| formula | space group | system | theory | maximum first-shell Cu–neighbour separation r_max [Å] | average transverse strain [%] |
|---|---|---|---|---|---|
| CuCoNi2Al4 | Pmmm, orthorhombic | +2% uniaxial strain along [010] | DFT-PBEsol | 2.527 | -0.763 |